With rev-vdW-DF2, we obtain for a sheet of MnNiTe2 (R3m) (3 layers) a density of electronic states g(E) within roughly 0.2 eV on either side of the Fermi level of 0.491 states/eV per atom, a spin polarization around the Fermi energy of 34.51 % and a largest atomic spin magnetic moment of 3.288 μ_B.